crystal; symmetry; system; functional; calculated Eg [eV]
trigonal Cd3SeTe2; P3m1; -; vdW-DF2; 0.00
rhombohedral CdZnSn2O6; R3; +0.5% equibiaxial strain in (0001); PBE0@PBE; 3.31
In2Al2PAs3; Pm; -; LDA; 0.74
rhombohedral W2Si3C5; R3m; -2% axial strain in the [0001] direction; PBE; 0.00
hexagonal ScY2AlO6; P-6m2; -; PBE; 3.14
orthorhombic BaSnRu2O6; Imm2; -; HSEsol; 0.00
BiSb3Te6; -; sheet; PBEsol; 0.72
Ga3PAs2; Imm2; -; GW (G0W0@PBEsol); 1.75
orthorhombic Cs2AgInBr3Cl3; Cmcm; -; r2SCAN; 0.56
rhombohedral Ti5Al2C3; R-3m; -2% equibiaxial strain in (0001); PBE; 0.00
CaScNH2; P-6m2; -; LDA; 0.48
HfSnP2I2; Pm; -1% biaxial strain in the (100) plane; optB88-vdW; 0.00
SrAlSn; P-6m2; on the lattice of SrAlGe; AM05; 0.00
rhombohedral Li2BiNbO6; R3; -; PBE; 1.34
cubic strontium zirconium trioxide; -; -; GW (G0W0@PBE); 4.83
K2SnO3; Pnma; +1.5% biaxial strain in the (100) plane; PBE; 2.37